Formula & Symmetry & Case & Functional & Remark & Result \\
\hline
beta-molybdenum digermanide & I4/mmm, no. 139 & - & BEEF-vdW & - & DOS near E$_F$ (about ±0.4 eV) 0.242 states/eV per atom \\
TiAg$_4$ & I4/m, no. 87 & - & SevenNet-l3i5 (machine-learned potential) & - & second-order elastic constant C$_{44}$ 44.08 GPa; VRH Poisson's ratio 0.367; isotropic aggregate V$_P$ 4.053 km/s; transverse sound velocity v$_t$ of the polycrystalline aggregate 1.857 km/s; θ$_D$ from the mean sound velocity 239.4 K \\
CdZn$_2$Te$_3$ & Cmc2$_1$, no. 36 & (100)-oriented surface, 13.1 Å film & r²SCAN & - & VBM depth below vacuum 5.61 eV \\
ScAgSe$_2$ & P$\bar{4}$2$_1$m, no. 113 & neutral missing Ag atom, 32-atom cell, from the pure elements & AM05 & doubtful: it includes the strain energy of another functional's geometry & defect formation energy 0.53 eV \\
cubic barium difluoride & - & (110)-oriented surface, 6.5 Å film & HISS+SOC & - & VBM depth below vacuum 8.39 eV \\
hR24-tungsten triboride & R$\bar{3}$m, no. 166 & - & rMS-RPBEl & - & DOS near E$_F$ (about ±0.4 eV) 0.091 states/eV per atom \\
SrLaCo & Cmcm, no. 63 & (001)-oriented surface, 9.8 Å film & HSE06 & - & workfunction 2.16 eV \\
Hf$_2$NbC$_3$ & I4/mmm, no. 139 & (001)-oriented surface, 6.8 Å film & PET-OMAD-S (machine-learned potential) & - & surface energy 1.84 J m⁻² \\